Computed values

- a-InGaZnO4 (low density, 5.24 g/cc), Zn atom (bonded to 4 O at 1.91 to 2.08 Å), pristine structure from quench run 4: r²SCAN (remark: such values missed their lab check; a learned potential made the glass) ⁶⁷Zn C_Q -8.2 MHz, quadrupole asymmetry parameter η 0.84